In the lab, Ga0.75In0.25Sb (alloy, F-43m) shows a band gap of 0.5 eV (polycrystal, 300 K, electrical and optical). r2SCAN meta-GGA gives tetragonal Ga3InSb4 (P-4m2) a theoretical smallest direct gap of 0.193 eV.